DFT results

At the r2SCAN molecular dynamics level, the recoil ejection of TiCl from the surface of (100) surface of TiN, initially bare, with 2.8 chlorine atoms added per square nanometer (kick along the outward normal to the group TiCl as a whole, which has 5 Ti-N bonds to the surface and whose Ti lies 2.31 Å below the highest atom, 0.71 nm² cell at 0 K, one trajectory after a recoil of 8.573 eV) shows a magnetic moment within the TiCl's atomic spheres (at 13.32 fs) of 0.00 μB, a magnetic moment within the TiCl's atomic spheres (at 24.46 fs) of 0.69 μB, a magnetic moment within the TiCl's atomic spheres (at 39.51 fs) of 1.31 μB, a magnetic moment within the TiCl's atomic spheres (at 59.11 fs) of 1.70 μB, a magnetic moment within the TiCl's atomic spheres (at 84.37 fs) of 1.91 μB and a magnetic moment within the TiCl's atomic spheres (at 118.05 fs) of 1.93 μB.